Simulation summary

Compound  Space group  System  Functional  Surface energy [J m⁻²]
Nd2Nb3Si4  P21/c  (100) surface  DFT-r2SCAN  1.39
CdZn3Se4(1 1 0) surface  Pmn2_1  -  r2SCAN+rVV10  0.48